Computed values

One N2 molecule in amorphous-phase Al2O3 (at the saddle point of the hop through one cell's limiting aperture, centered 1.42 Å from the closest atom of the undeformed glass, nearest contact N–Al 1.99 Å) was studied in r²SCAN+rVV10 (remark: a learned potential made the glass; bonds of the glass change; for the intact gas, which may also react with the glass; one of the path's saddles is unconfirmed, so the barrier may be too low; a lower path may be missing), where its rigid-host harmonic ω_max of the guest equals 2430 cm-1, its 2nd highest harmonic frequency from the guest-only partial Hessian equals 520 cm-1, its harmonic wavenumber ν̃ of the 3rd highest guest mode in a rigid glass matrix equals 440 cm-1, its 4th highest guest harmonic frequency in the frozen-host approximation equals 370 cm-1 and its 5th highest guest harmonic frequency in the frozen-host approximation equals 280 cm-1.